Simulation summary

PBEsol gives YSc₂N₃ (No. 139) a formation enthalpy of -1.96 eV atom⁻¹. r²SCAN gives a sheet of Mo2S3Se (P21/m) (1 layer) (remark: doubtful: it includes the strain energy of another functional's geometry) a formation enthalpy of -0.91 eV atom⁻¹. PET-MAD-S 1.6 (machine-learned potential) predicts that Zn₃PbSn₂As₅P (No. 24) has a formation enthalpy of -0.21 eV atom⁻¹. PBE predicts that GaH₃ (No. 227) has a formation enthalpy of 0.24 eV atom⁻¹. LAK gives Zr3NbW2N6 (Cm) (remark: doubtful: it includes the strain energy of another functional's geometry) a formation enthalpy of -0.96 eV atom⁻¹. MACE-MPA-0+D3(BJ) (machine-learned potential) predicts that Hf₂ZrS₂Se₄ (No. 8) has a formation enthalpy of -1.47 eV atom⁻¹. PBEsol predicts that InGaAlSb₃ (No. 44) has a formation enthalpy of -0.09 eV atom⁻¹. PBEsol gives AgCuBr₂ (No. 160) (remark: doubtful: it includes the strain energy of another functional's geometry) a formation enthalpy of -0.32 eV atom⁻¹. LDA gives PtPBr (P3m1) (remark: doubtful: it includes the strain energy of another functional's geometry) a formation enthalpy of -0.38 eV atom⁻¹. MACE-MPA-0 (machine-learned potential) gives CoIr (C2/m) a formation enthalpy of 0.02 eV atom⁻¹. PBE+D2 gives Ge₄SSe₂Te (No. 6) (remark: doubtful: it includes the strain energy of another functional's geometry) a formation enthalpy of -0.21 eV atom⁻¹. r²SCAN gives a sheet of In₅GaSe₆ a formation enthalpy of -0.66 eV atom⁻¹. MACE-MPA-0 (machine-learned potential) gives CsCrAs₂Te₇ (No. 5) a formation enthalpy of -0.16 eV atom⁻¹. PBE+D3(BJ) predicts that a sheet of Ga₂TeSe (No. 8) (layer number N = 1) has a formation enthalpy of -0.26 eV atom⁻¹. PBE gives Sc₂GaN₃ (No. 71) (remark: doubtful: it includes the strain energy of another functional's geometry) a formation enthalpy of -1.22 eV atom⁻¹. r²SCAN predicts that Si₄C (No. 119) (remark: doubtful: it includes the strain energy of another functional's geometry) has a formation enthalpy of 0.24 eV atom⁻¹. PET-MAD-S 1.6 (machine-learned potential) gives Cs2PdPt2S4 (C2/m) a formation enthalpy of -0.93 eV atom⁻¹. SevenNet-0 (machine-learned potential) predicts that Zr₃TiO₈ (No. 121) has a formation enthalpy of -3.28 eV atom⁻¹. r2SCAN+D4 gives a sheet of In3GaSe3S (Cm) (1 layer) (remark: doubtful: it includes the strain energy of another functional's geometry) a formation enthalpy of -0.62 eV atom⁻¹. RPBE gives WSiO₄ (No. 109) (remark: doubtful: it includes the strain energy of another functional's geometry) a formation enthalpy of -1.81 eV atom⁻¹. PBEsol gives PdAs₂ (No. 205) a formation enthalpy of -0.35 eV atom⁻¹. Experimentally, FeI2 (P-3m1) has a formation enthalpy of -0.39 eV/atom (298 K). PBE predicts that FeI₂ (No. 164) (remark: not the ground state; doubtful: it includes the strain energy of another functional's geometry) has a formation enthalpy of -0.22 eV atom⁻¹. PBE gives TiGaSb (No. 43) a formation enthalpy of -0.34 eV atom⁻¹. PET-OMat-S (machine-learned potential) predicts that a sheet of 1T-TiSe2 (P-3m1) (1 layer) (remark: doubtful: it includes the strain energy of another functional's geometry) has a formation enthalpy of -1.11 eV atom⁻¹.